Calculated properties

Compound	Symmetry	Method	Phosphorus K-edge XANES linear dichroic signal [Mb]	BSE core-exciton binding energy of the first P K-edge peak [eV]
cubic ordered InAs0.25P0.75	P-43m	BSE on r2SCAN	0.00	-1.5
SiPF7	P1	BSE on r2SCAN	1.85	6.9